When Ga-site Mg (Mg_Ga) in beta-Ga₂O₃ (-1 charge state, 6-fold coordinated Ga site, Cs symmetry) is calculated with RPBE at r²SCAN's lattice, the mean distance from Mg to 3 O neighbours (for the defect's Mg) is 2.009 Å.